First-principles data

At the harmonic transition-state theory on RPBE//rev-vdW-DF2 level, the dissociation of adsorbed CH4 into adsorbed CH3 and H on I-precovered Ir(111) (5.8 I atoms per nm²) (periodic surface cell of 1.03 square nanometres) shows a log10 of the site-normalized backward rate constant in s⁻¹ at unit coverages, 300 °C of 6.7 and a log10 γ (reaction probability per gas-phase collision with the surface, no blocking by the layer, 300 °C) of -14.5.